{"formula": "In₂O (indium(I) oxide)", "sg": "Pn-3m, #224", "xc": "SevenNet-l3i5 (machine-learned potential)", "cell volume per atom [A^3/atom]": 24.0}
{"formula": "CaCd2S3", "sg": "Cmmm", "xc": "PBEsol", "cell volume per atom [A^3/atom]": 23.6}